Simulation summary

1. polar Pca2_1 Hf0.5Zr0.5O2(001) slab between the Ta faces of two TaN(111) electrodes shorted together, 8 cation planes thick, ordered alloy, rock-salt TaN strained to fit the film, abrupt single-domain model, polarization counted from cubic fluorite, with 1/2 O removed and 1/2 F added for each outermost cation at its top interface: LDA on r2SCAN+rVV10 geometries (remark: not checked against measurements; an electrode reconstructed; such voltages were far off in lab checks, mostly with the wrong sign) built-in voltage Vbi (top minus bottom electron barrier, D = 0) 0.05 V
2. ZrC (space group Fm-3m), Si migration by the interstitial mechanism: r²SCAN Bader charge on Si at the saddle point 1.67 e, m_Si at the TS 0 μB, defect relaxation volume in the saddle-point configuration 19.2 Å3, minimum Si-C distance at the transition state 1.76 Å, minimum Si-Zr distance at the transition state 2.25 Å
3. gas-phase formation of WCl3F3 and HF from WCl2F4 and HCl by protonolysis: transition-state theory with Eckart tunneling on PW6B95-D3(BJ)//ωB97X-D3(BJ) (remark: the same calculation in ωB97M-V missed its lab check on rates) base-10 logarithm of the limiting high-pressure rate constant k∞ in cm³ molecule⁻¹ s⁻¹ at 100 °C -27.3, base-10 logarithm of the limiting high-pressure rate constant k∞ in cm³ molecule⁻¹ s⁻¹ at 200 °C -24.3, base-10 logarithm of the limiting high-pressure rate constant k∞ in cm³ molecule⁻¹ s⁻¹ at 300 °C -22.3, base-10 logarithm of the limiting high-pressure rate constant k∞ in cm³ molecule⁻¹ s⁻¹ at 400 °C -20.9
4. SiF3I* on Co/Si-terminated CoSi2(110): detailed balance with unit sticking on r2SCAN+rVV10//rev-vdW-DF2 (remark: the same calculation in rev-vdW-DF2 missed its lab check on binding energies) log10 k_des (s⁻¹) at 200 °C 10.7, log10 k_des (s⁻¹) at 300 °C 11.6, log10 k_des (s⁻¹) at 400 °C 12.2
5. the reaction cyclo[CH(O)CH2CH2CHCHCH2CH2CH]* + O* → cyclo[CCH(O)CH2CH2CHCHCH2CH2]* + OH* on Rh(100): RPBE//rev-vdW-DF2 (remark: not checked against measurements) surface reaction energy ΔE, each adsorbate in its own cell -0.75 eV
6. HfO2 (hafnia) (space group Pca21), Sc substitutional on Hf next to a C substitutional on O, charge 0, spin 1/2, on the O site with 3 Hf at a mean 2.10 Å, about C1 symmetry, nucleus: Hf with 7 O at 2.03 to 2.25 Å, 4.64 Å from the atom with the most spin: DD-PBE0 on HSE06 geometries (remark: this charge is never the stable one; the electron may be partly the host's own) local spin population from Voronoi analysis 0.004 electrons
7. amorphous InGaZnO_x (In/Ga/Zn molar ratio 1/1/4), Zn atom (bonded to 4 O; 3.77 Å from the defect) at interstitial H (charge +1; as a hydroxyl; nearest metals Zn at 2.3 Å, Ga at 2.6 Å, Ga at 2.7 Å, In at 2.9 Å and Zn at 2.9 Å): r²SCAN (remark: such values missed their lab check; a learned potential made the glass) zinc-67 quadrupolar coupling C_Q -21.0 MHz, electric-field-gradient (EFG) asymmetry η 0.50
8. bare Ni(111), ordered monolayer of the phosphonic acid C10H6F17O3P (R-PO(OH)2 → RPO3H* + ½ H2, R = 1H,1H,2H,2H-perfluorodecyl), 2.75 molecules per nm², 1 per cell: BEEF-vdW on rev-vdW-DF2 geometries (remark: not checked against measurements) average reaction energy per adsorbate (uncoated surface and gas as reference, negative = favourable) -1.61 eV, substrate work function before coating 5.28 eV
9. low-cristobalite SiO2(101) (single-silanol coverage: 4.9 nm⁻²), band of the symmetric Si-O stretch of O bonded to two Si (mixed with the symmetric Si-O stretch of O bonded to C and Si; skeletal bend at Si bonded to four O; one mode per cell) at the reacting site after the step O-H* + Si(nPr)(OMe)3 → O-Si(OMe)3* + C3H8, 1.6 nm² cell: rev-vdW-DF2 (remark: such values missed their lab check in r2SCAN+rVV10; the product may have lower forms) harmonic frequency ω 756 cm-1
10. HCl-modified Si(100) (1.7 HCl nm⁻² added to the bare p(2×2) buckled-dimer surface), recoil ejection of SiCl from the surface, kick along the outward normal to the group SiCl as a whole, which has 3 Si-Si bonds to the surface and whose Si lies 1.94 Å below the highest atom, 1.18 nm² cell at 0 K, one trajectory after a recoil of 9.443 eV: r2SCAN molecular dynamics restoring force on SiCl at 9.75 fs 3.42 eV/Å, restoring force on SiCl at 20.26 fs 4.65 eV/Å, restoring force on SiCl at 33.87 fs 3.48 eV/Å, restoring force on SiCl at 49.2 fs 2.02 eV/Å, restoring force on SiCl at 66.8 fs 1.88 eV/Å, restoring force on SiCl at 91 fs 1.36 eV/Å
11. SiH4* dissociation to SiH3* + H* over Si-precovered, Si-terminated Mo3Si(110) (17.7 adatoms/nm²), 1.35 nm² cell: rev-vdW-DF2 (remark: this method missed its lab check on clean surfaces' barriers; the saddle has no imaginary mode on a rigid slab; the search may have missed a lower arrangement of the layer) reaction barrier measured from the adsorbed reactant 0.73 eV, transition-state energy relative to the gas-phase reactant 0.39 eV
12. SiF2CH3(ads) → SiFCH3(ads) + F(ads) on Ti5Si3(0001) with mixed Si/Ti termination: rev-vdW-DF2 (remark: the program warned about an electronic state) Si-F bond length in the transition state (breaking bond) 2.22 Å, magnitude of the imaginary frequency at the transition state in the rigid-slab approximation 166 cm-1, q_ads(TS), net Bader charge -0.84 e, ZPE difference between transition state and initial state -0.03 eV
13. monoclinic ZrO2 (space group P21/c), Ca on Zr's site, charge -1, spin 1/2, about C1 symmetry, nucleus: Zr with 7 O at 2.03 to 2.31 Å, 4.55 Å from the atom with the most spin: HSE (remark: this charge is never the stable one; the isotropic part is numerically unsure by about 3 MHz; the isotropic part lacks core polarization) ⁹¹Zr isotropic hyperfine coupling constant -0.59 MHz
14. Tb-substituted polar orthorhombic Hf0.5Zr0.5O2 with Tb on 6.25% of cation sites and 1.56% of the O sites vacant to compensate it, stress-free, one quasi-random Hf15Zr15Tb2O63 cell, single domain, axis 1 the long one and 3 along the polarization as counted from fluorite: DFT-LDA (remark: not checked against measurements) elastic stiffness coefficient c11 (Voigt notation) 393 GPa, elastic stiffness coefficient c22 (Voigt notation) 387 GPa, elastic stiffness coefficient c33 (Voigt notation) 375 GPa, elastic stiffness coefficient c23 (Voigt notation) 132 GPa, elastic stiffness coefficient c13 (Voigt notation) 132 GPa, elastic stiffness coefficient c12 (Voigt notation) 165 GPa
15. amorphous InGaZnO_x (In/Ga/Zn molar ratio 5/1/6), O atom (of a hydroxyl; neighbours Zn at 2.04 Å (which has 4 O), Ga at 2.15 Å (5 O), In at 2.31 Å (5 O); H at 0.967 Å; 0.97 Å from the defect) at interstitial H (charge -1; as a hydroxyl; nearest metals Zn at 2.5 Å, Zn at 2.6 Å, Ga at 2.7 Å, In at 2.7 Å and In at 2.8 Å): r²SCAN (remark: not checked against measurements; a learned potential made the glass; it may ionize in a larger cell; metals trap two of the electrons, and in HSE06 such forms are almost never as stable as charge +1; includes a lasting rearrangement of the glass; without the cell's charged background, about 0.2 eV higher per unit of positive charge; with the core hole its sign may differ) initial-state ΔBE(O 1s) vs. the O mean in the defect-free film 0.89 eV, O 1s binding energy shift without final-state effects, relative to the same atom in the absence of the defect 0.60 eV
16. Ru (ruthenium metal) (space group P63/mmc), B-C interstitial pair, 96-site supercell: RPBE on rescaled r2SCAN geometries (remark: not checked against measurements; may not be converged with the cell's size; only an order of magnitude, with no vibrational entropy) base-10 logarithm of the mass-action constant for pair formation at 100 °C (dilute solution, concentrations per host atom) 1.0, base-10 logarithm of the mass-action constant for pair formation at 400 °C (dilute solution, concentrations per host atom) 0.7
17. H-adsorbed GaN(10-10) (θ = 4.1 H/nm², initially adsorbate-free surface), reaction H(g) → H(surface), 0.99 nm² cell: HSE06//r2SCAN+rVV10 (remark: not checked against measurements) mean energy of reaction for building up this coverage from zero -3.28 eV
18. amorphous InGaZnO_x (In/Ga/Zn molar ratio 3/2/1), O atom (neighbours In at 2.18 Å (which has 5 O), In at 2.26 Å (6 O), In at 2.28 Å (6 O), In at 2.32 Å (5 O); 2.53 Å from the defect) at an O vacancy (charge +2; the missing O was bonded to 4 In; nearest metals In at 2.3 Å, In at 2.4 Å, In at 2.6 Å, In at 2.7 Å and Ga at 3.3 Å), 1 eV broadening, energy scale calibrated to ZnO's measured peak: r2SCAN with a full core hole (remark: not checked against measurements; a learned potential made the glass; the structure isn't a minimum in HSE06) maximum cross-section σ_max of the 1st of 3 O K-edge absorption peaks 0.97 Mb, O K-edge XANES peak height (absolute cross section, 2nd of 3 peaks) 0.59 Mb, O K-edge absorption cross section at the 3rd of 3 peaks 0.82 Mb
19. amorphous In-Ga oxide (In:Ga = 2:1), O atom (bonded to 2 In and 1 Ga; 2.66 Å from the defect) at an O vacancy holding two H (charge +2; as one H on metal and a hydroxyl; the missing O was bonded to 2 In and 2 Ga; nearest metals Ga at 1.9 Å, In at 2.2 Å, In at 2.3 Å, Ga at 3.3 Å and Ga at 3.5 Å): LAK on r2SCAN geometries (remark: such values missed their lab check; a learned potential made the glass) C_Q (e²qQ/h) of ¹⁷O 5.05 MHz
20. amorphous ternary oxide containing indium and gallium in a mole ratio of 1 to 1, O atom (bonded to 2 In and 1 Ga; 2.52 Å from the defect) at an O vacancy holding one H (charge -1; as H on metal; the missing O was bonded to 1 In and 2 Ga; nearest metals Ga at 1.6 Å, Ga at 1.6 Å, In at 2.3 Å, In at 3.4 Å and Ga at 3.6 Å): HSE06 on r2SCAN geometries (remark: such values missed their lab check; a learned potential made the glass; metals trap two of the electrons, and in HSE06 such forms are almost never as stable as charge +1) C_Q (e²qQ/h) of ¹⁷O 5.82 MHz
21. IrF6* → IrF5* + F* on Ir(111) precovered with 5.8 CO/nm², 1.03 nm² cell: rev-vdW-DF2 (remark: this method missed its lab check on clean surfaces' barriers; it binds differently on the clean surface) change in apparent activation energy relative to the clean surface, both measured from the gas phase 0.00 eV
22. sapphire (aluminum oxide), Co substitutional on Al, net spin 3 μB at charge -1 and 2 μB at charge -2: HISS (remark: such barriers missed their lab check, and real ones can be far lower) classical barrier to electron trapping by the defect in charge state -1, from configuration-coordinate curves 0.19 eV, electron capture barrier from Marcus theory (initial charge state -1) 0.17 eV
23. amorphous In-Ga-Zn oxide (In:Ga:Zn = 3:1:1), O atom (bonded to 3 In; 3.71 Å from the defect) at an O vacancy with one H 2.2 Å away (charge -1; as H on metal; the missing O was bonded to 4 In; the metals nearest to the vacant site are In at 1.8 Å, In at 2.0 Å, In at 2.4 Å, In at 2.6 Å and In at 3.7 Å): LAK on r2SCAN geometries (remark: such values missed their lab check; a learned potential made the glass; it may ionize in a larger cell; metals trap two of the electrons, and in HSE06 such forms are almost never as stable as charge +1) C_Q (e²qQ/h) of ¹⁷O 4.77 MHz
24. WS2 (monolayer), one impact of a neutral 5 eV Cl atom, incident along the normal, aimed at a point 0.1 Å from the highest W atom, on a line that passes 1.77 Å from S at the top and 1.80 Å from S at the top, slab at 0 K, depths below the host's highest atom, negative above it: r2SCAN molecular dynamics (remark: one trajectory, not a mean) PE gain (t = 1.3 fs) -0.34 eV, PE gain (t = 12.9 fs) -0.39 eV, PE gain (t = 24.7 fs) 0.21 eV, PE gain (t = 41.2 fs) 3.14 eV, PE gain (t = 44.2 fs) 3.57 eV, PE gain (t = 75.7 fs) 2.64 eV
25. a free-standing (10-10) film of 6 cation layers cut from wurtzite (P63mc) AlN, 3×2 cell, bare, doped with 1 La for Al per 92 Å² cell, dopants in the middle layers: one-shot HSE06 on r2SCAN+rVV10 orbitals and geometries (remark: not checked against measurements; the k-mesh can miss a band edge) depth of the valence band maximum below the higher of the two surface vacuum levels 6.35 eV, ionization energy (IE) on the side with the lower vacuum energy 6.24 eV, electron affinity χ on the side with the higher vacuum level 2.55 eV, electron affinity relative to the lower of the film's two vacuum levels 2.44 eV, calculated VBM–CBM gap (counting any surface states) 3.80 eV
26. AlH3(N(CH3)3)/Mo(110) precovered with O at a density of 10.7 nm⁻², 1.12 nm² cell: r2SCAN+rVV10//rev-vdW-DF2 (remark: the same calculation in rev-vdW-DF2 missed its lab check on clean surfaces; the layer rearranges into a higher form than its reference, and a lower one may exist; an adsorbed state may be short-lived; it may split as it lands; the layer has a lower arrangement that the search missed) adsorption energy, with more negative values meaning stronger binding -2.98 eV, change in adsorbate binding energy from the clean surface (positive = weakened, negative = strengthened) 0.97 eV
27. non-crystalline InGaZnO4 carrying 6.9 OH per nm² of surface, N atom (in C4H13N2OTi; bonded to 2 C and Ti, and to Ga of the surface) of the adsorbed product of the step O-Ti(NMe2)3* + H2O → O-Ti(NMe2)2(OH)* + HNMe2 (earlier: Ti(NMe2)4 binds at O-H and loses NMe2 as HNMe2), coverage 0.86 per nm²: HSE06 ΔSCF on r2SCAN+rVV10 geometries (remark: not checked against measurements; one small patch, and a learned potential made the glass; the surface is metastable, as it has a lower form; the product may have lower forms) ΔBE(N 1s) vs. N bonded to 2 C and Ti in Ti(NMe2)4(g) 0.47 eV
28. C (space group Fd-3m), Be on C's site next to Sn on C's site, charge +1, spin 1/2, about Cs symmetry, nucleus: C with 4 C at 1.52 to 1.55 Å, 2.37 Å from the atom with the most spin, mean of 4 alike: PBEsol on HSE06 geometries ¹³C isotropic hyperfine parameter a_iso 6.32 MHz, ¹³C anisotropic hyperfine parameter b (A∥ = a + 2b) 2.66 MHz, local spin population from Voronoi analysis 0.018 electrons
29. wet-etch step in which aqueous OH⁻ breaks the Si-O bond of Si(OH)2-O in a Si(OH)2O(SiH2O) ring model of strained SiO2, 3 further explicit waters, etchant at 1 mol/L, a second alternative to the lowest path found, associative path: ωB97M-V/SMD//B3LYP-D4 (remark: this method missed its lab check) Gibbs energy of activation at 25 °C taken as the largest increase from the reactants or any preceding minimum 42.3 kJ/mol
30. c-boron nitride, Co substitutional on B, charge +1, spin 1/2, about Cs symmetry, nucleus: N with 3 B at 1.56 to 1.57 Å and 1 Co at 1.75 Å, 1.75 Å from the atom with the most spin, mean of 2 alike: r2SCAN on HSE06 geometries e²Qq/h (¹⁴N) 1.85 MHz, local spin population from Voronoi analysis -0.010 electrons
31. RhSi (rhodium silicide) (space group Pnma), one C atom captured by the Si monovacancy: r2SCAN+rVV10 on rescaled r2SCAN geometries (remark: not checked against measurements) log10 of the vacancy-to-host-atom ratio at which half of the carbon is trapped at 100 °C -31.3, log10 of the vacancy-to-host-atom ratio at which half of the carbon is trapped at 400 °C -17.6, log10 of the vacancy-to-host-atom ratio at which half of the carbon is trapped at 800 °C -11.3
32. uncovered (111) face of palladium, N atom (bonded to 2 C and Hf, and to Pd of the surface; one of 2 alike) of intact adsorbed Hf(NMe2)4, coverage 0.95 per nm²: PBEsol ΔSCF on r2SCAN+rVV10 geometries (remark: its lab check passed, but had no case like this) N 1s binding energy (referenced to the Fermi level, calibrated to one measured line) 397.93 eV